DFT results

formula	symmetry	case	theory	remark	result
CaAs2O6	Pnma	-	r2SCAN	-	net moment 0.00 μB per atom
Li5Si2B12	C2, monoclinic	-	r2SCAN	-	volume 10.3 Å³ per atom
Nb3CuB3	Cmcm	(130) surface	r2SCAN	-	surface energy 3.03 J/m²
Fe3Al2Si3	P-1, triclinic	temperature: 300	HSE06	-	lattice thermal conductivity in its best direction at 300 K by the Boltzmann equation in HSE06 15.30 W/(m K); mean lattice thermal conductivity with one isotope of each element at 300 K by the Boltzmann equation in HSE06 13.96 W/(m K); share of the heat-carrying phonons' scattering that is by four-phonon collisions at 300 K by the Boltzmann equation in HSE06 3.2 %; free path beyond which half of the heat is carried at 300 K by the Boltzmann equation in HSE06 55.7 nm; lattice thermal conductivity along a at 300 K by the Boltzmann equation in HSE06 13.20 W/(m K); lattice thermal conductivity along b at 300 K by the Boltzmann equation in HSE06 14.42 W/(m K)
MgHg3As16	P-1	-	r2SCAN	-	energy of formation -0.03 eV per atom
VW2Si6	I4/mmm, tetragonal	gap: HSE06, wavelength: 340, period: 100, width: 30, height: 150	r²SCAN, with independent particles	-	film's refractive index n at 340 nm 4.51; film's extinction coefficient k at 340 nm 2.30
kesterite-type Cu2ZnSiSe4	-	-	r2SCAN	-	energy of formation -0.49 eV per atom
Sc3ZnAl7Ge	Cmcm, orthorhombic	-	r2SCAN	-	plasma energy in r2SCAN 3.96 eV; resistivity at 300 K of a square wire 8 nm wide in r2SCAN 29.5 μΩ cm; phonon-limited resistivity at 77 K by Ziman's formula in r2SCAN 2.53 μΩ cm; Drude lifetime of the electrons at 300 K in r2SCAN 14.0 fs; rise of the phonon-limited resistivity with temperature at 300 K in r2SCAN 0.387 % per K; ratio of the highest to the lowest resistivity by direction in r2SCAN 5.49
SmHgW2O8 (001) surface	P-1, triclinic	-	r²SCAN+rVV10	-	surface energy 0.61 J/m²
K2Ge2TaNbO10	Pna2_1, orthorhombic	start: r²SCAN	GW (G0W0@r²SCAN)	-	calculated band gap 5.93 eV
MgIn4Se7 (001) surface	C2, monoclinic	-	r2SCAN	-	surface energy 0.45 J/m²
MgHgCd2Se4	I-42m	-	perturbation theory (r²SCAN)	-	electronic permittivity, as AMSET was given it 6.5
TlErSe2	R-3m	-	r²SCAN+rVV10	4f moments left out	net moment 0.00 μB per atom
Sb2TeSe2	R3m, rhombohedral	temperature: 600, bands: hse06, carriers: electrons, doping: 19	phonons at Γ and the response to a field (r²SCAN+rVV10)	-	static permittivity, as AMSET was given it 127.1; polar phonon's effective energy 20 meV
NbV2	Fd-3m	spin-orbit: if heavy	isotropic Eliashberg theory in r²SCAN	-	superconducting temperature by isotropic Eliashberg theory in r2SCAN, with any correction for spin-orbit coupling 15.3 K
NbPtGe	Pnma, orthorhombic	-	linear response in r²SCAN	-	electron-phonon coupling λ 1.08
L12 Pt3Ga (110) surface	-	-	r2SCAN	-	work function 5.05 eV
YTe	P6_3/mmc, hexagonal	-	G0W0@r²SCAN	-	lifetime of electrons at 2 eV by G0W0 3.0 fs; inelastic mean free path of electrons at 2 eV by G0W0 1.3 nm; inelastic mean free path of electrons at 5 eV by G0W0 0.5 nm
Zr2Ru6B (110) surface	Fm-3m, cubic	-	PBEsol	-	surface energy 2.69 J/m²
BS	P63/mmc	-	HSE06	-	calculated least direct gap 3.98 eV
ThCu2Si2	I4/mmm, tetragonal	-	r2SCAN	-	energy of formation -0.60 eV per atom
Ga3OBr5	P-1, triclinic	-	HSE06	-	calculated least direct gap 4.21 eV
Ac2CuSbSe5	Pnma, orthorhombic	-	r²SCAN+rVV10	-	energy of formation -1.45 eV per atom
KBaSr2Ca4Nb8O24	Pmmm, orthorhombic	-	r2SCAN	-	width of the clear window above the lowest plasmon 2.62 eV; width of the hyperbolic range of photon energy 0.00 eV; chroma C* 69; lightness L* 42; redness a* 63; yellowness b* 28
OsZn5	Immm	-	PBEsol	-	energy of formation 0.00 eV per atom
K3CuSn2Si2	Pmmn, orthorhombic	-	HSE06	-	energy of formation -0.11 eV per atom
La4Bi2O9	P1, triclinic	-	Boltzmann equation in r²SCAN	-	share of the lattice thermal conductivity that is tunnelling between modes at 300 K by the Boltzmann equation in r2SCAN 30.13 %; ratio of the lattice thermal conductivity in r2SCAN at 300 K in the best direction to that in the worst 1.5; lattice thermal conductivity in r2SCAN at 300 K in the worst direction 1.07 W/(m K); mean width of the phonons, as a share of their frequency, in r2SCAN at 300 K 5.5 %; mean lattice thermal conductivity at 300 K by the Boltzmann equation in r2SCAN 1.29 W/(m K)
Ta3Mo3N4	P4mm	-	r2SCAN	-	shear modulus 180 GPa; Young's modulus 457 GPa
HfIr2Sn2	P-3m1, trigonal	-	a learned potential, on a structure that the potential relaxed and DFT didn't	-	volume by a learned potential, on a structure that it relaxed and DFT didn't 19.31 Å³ per atom; formation energy by a learned potential, on a structure that it relaxed and DFT didn't -0.548 eV per atom; energy above rivals by a learned potential, on a structure that it relaxed and DFT didn't 114 meV per atom
CsDy3Se5	Pnma, orthorhombic	-	r²SCAN+rVV10	-	volume 30.7 Å³ per atom
BaHfTe3	Pnma	-	r²SCAN+rVV10	-	calculated band gap 0.59 eV
BaSr2Ca2Ge2N6	C2/m, monoclinic	-	r²SCAN with the gap of HSE06, with independent particles	-	film's extinction coefficient k at 193 nm 1.23; film's refractive index n at 193 nm 2.25